When Zr(Hf)–La(Hf) in m-hafnium dioxide (charge +1, spin 1, about C1 symmetry, nucleus: O with 1 Zr at 2.09 Å, 2 Hf at 2.11 to 2.25 Å and 1 O at 2.29 Å, 2.29 Å from the atom with the most spin) is calculated with r2SCAN on HSE06 geometries, the quadrupole coupling eQVzz/h of ¹⁷O is -6.47 MHz and the net spin on the atom (in its Voronoi cell) is 0.408 electrons.
We ran r2SCAN on HSE06 geometries on Y(Al)–C(O) in α-aluminium oxide (charge +1, spin 1/2, about C1 symmetry, nucleus: O with 1 C at 1.54 Å and 3 Al at 1.88 to 2.07 Å, 1.54 Å from the atom with the most spin) (remark: a lower, rearranged state exists) and found that its quadrupole coupling eQVzz/h of ¹⁷O is -8.51 MHz and its net spin on the atom (in its Voronoi cell) is 0.039 electrons.
We ran r2SCAN on HSE06 geometries on F on O's site next to F on O's site in monoclinic ZrO2 in P21/c (charge +1, spin 1/2, on the O site with 3 Zr at a mean 2.09 Å and the O site with 3 Zr at a mean 2.09 Å, about C1 symmetry, nucleus: O with 4 Zr at 2.13 to 2.30 Å, 2.13 Å from the atom with the most spin) and found that its quadrupole coupling eQVzz/h of ¹⁷O is 0.51 MHz and its net spin on the atom (in its Voronoi cell) is 0.074 electrons.